Simulation summary

At the r2SCAN+rVV10 level, EtOH adsorbed on TiN(111), with a full layer of O in the places of the next N, and H on one O in three (intact molecule, surface coverage 1.08 nm^-2) (remark: an idealized termination) shows a slab deformation energy of 0.11 eV, a deformation energy of the adsorbate of 0.04 eV, an adsorbate-surface interaction energy E_int at the adsorbed geometry of -0.94 eV and a nonlocal correlation contribution to the adsorption energy (dispersion) of -0.24 eV.